[DFT (LDA)] ferroelectric orthorhombic ZrO2 (100), 5.3-Å-thick slab: electron affinity χ = 4.0 eV [experiment: ZrO2 (phase not stated): electron affinity 2.5 eV]
[DFT-r2SCAN] Pb3C2Ge (P3m1), (11-20) surface, 5.9 Å film: electron affinity χ = 3.7 eV
[DFT-PBEsol] Si3Ge2Sn (P3m1), (11-20) surface, 8.1 Å film, hydrogen-capped: electron affinity χ = 3.4 eV
[PBE0@PBE] B1 SrS (110), 10.7-Å-thick slab: electron affinity χ = 1.5 eV
[DFT-PBEsol] zinc-blende BN (110), 7.6-Å-thick slab: electron affinity χ = 4.3 eV [experiment: BN (cubic, F-43m): electron affinity -0.3 eV]
[HSE06@PBE] monoclinic AlGaAsSb (010) (No. 8), 10.5-Å-thick slab: electron affinity χ = 3.8 eV
[DFT (LDA)] monoclinic Pt2SSe3 (No. 6), isolated sheet, 2L (remark: doubtful): electron affinity χ = 5.2 eV
[DFT-PBEsol] orthorhombic Sr2Li2CTe (100) (No. 31), 4.1-Å-thick slab: electron affinity χ = 2.2 eV
[DFT-r2SCAN] monoclinic PbGeAs2 (No. 8), isolated sheet, 1-layer (remark: doubtful): electron affinity χ = 4.3 eV
[DFT (LDA)] rhombohedral Bi2MnTe4 (No. 166), isolated sheet, 2L: electron affinity χ = 4.2 eV
[DFT-PBEsol] Zn2SeTe (R3m), (11-20) surface, 8.3 Å film: electron affinity χ = 3.7 eV
[revPBE] hexagonal HfAlN2F (11-20) (No. 187), 11.6-Å-thick slab: electron affinity χ = 3.3 eV
[DFT-r2SCAN] Sn3TiS7Se, isolated sheet: electron affinity χ = 6.0 eV
[PBE+D3(BJ)] CdBiO2Cl (P21/m), sheet, 1 layer: electron affinity χ = 3.7 eV
[DFT-PBEsol] rhombohedral GaInPSb (11-20) (No. 160), 6.3-Å-thick slab: electron affinity χ = 4.8 eV
[DFT-PBE] ZnAs (Pbca), (001) surface, 3.8 Å film: electron affinity χ = 3.6 eV
[HSE06@PBE] trigonal AlGaInAs3 (11-20) (No. 156), 6.2-Å-thick slab: electron affinity χ = 4.6 eV
[PBEsol+D3(BJ)] wurtzite GaP (11-20), 11.6-Å-thick slab: electron affinity χ = 3.9 eV [experiment: GaP (cubic, F-43m): electron affinity 4 eV]
[rev-vdW-DF2] Mo2S3Se (C2/m), sheet, 3 layers (remark: doubtful): electron affinity χ = 4.3 eV
[DFT-PBEsol] In2PAs (P3m1), (11-20) surface, 8.4 Å film: electron affinity χ = 4.0 eV
[HSE06@PBE] stishovite (SiO2), (001) surface plane, 4.0-Å-thick slab: electron affinity χ = 4.4 eV [experiment: SiO2 (amorphous): electron affinity 0.9 eV (298 K)]
[DFT (LDA)] cubic MgO (110) (No. 216), 9.6-Å-thick slab: electron affinity χ = 2.9 eV [experiment: MgO (Fm-3m): electron affinity 0.85 eV]
[PBE0@PBE] monoclinic Ge5SiP6 (No. 8), isolated sheet, 2L: electron affinity χ = 3.6 eV
[DFT-r2SCAN] monoclinic SnGeBi4Te8 (No. 12), isolated sheet, 2L: electron affinity χ = 4.2 eV